* CaAl2S4 [R-3m]: r²SCAN+D3(BJ) (remark: without LO-TO splitting) ω_max(Γ) 599 cm-1